Computed values

## Co2AgPd (space group P-6m2), 1 + 1 superlattice
DFT-PBEsol results
net moment: 1.00 μB/atom

## Fe2Co2PdPtNi2 (space group Pmmm), 2 + 2 superlattice
DFT-PBE results
density of states within about 0.4 eV of the Fermi level: 0.766 states/eV per atom
spin polarisation near the Fermi level: -52.79 %
largest spin moment on one atom: 2.942 μB

## ZrVSiGe (space group Pmm2, #25)
DFT (LDA) results
volume: 15.7 Å³/atom

## Si₂CSn (space group Pmn2₁, #31)
DFT-PBEsol results
computed band gap: 0.24 eV